{"formula": "InGaZnO4 (amorphous)", "case": "O atom (bonded to 1 In and 2 Ga; 2.63 Å from the defect) at interstitial H (charge -1; as H on metal; nearest metals Zn at 1.6 Å, Zn at 1.8 Å, Ga at 2.6 Å, Zn at 2.7 Å and In at 3.2 Å)", "xc": "LAK on r²SCAN geometries", "remark": "such values missed their lab check; a learned potential made the glass; usually not the lowest form at this charge", "C_Q (e²qQ/h) of ¹⁷O [MHz]": 6.01}